Q: What does revTPSS give for a sheet of GeSe?
A: The CBM depth below vacuum is 3.29 eV.

Task: estimate the PBE+D3(BJ) result for a two-dimensional (2D) nanosheet of orthorhombic ZrTe5 in Cmcm (thickness of 2 layers) (remark: doubtful: the k-points may have missed a band edge, or a crossing of bands).
Answer: CBM depth below vacuum 4.36 eV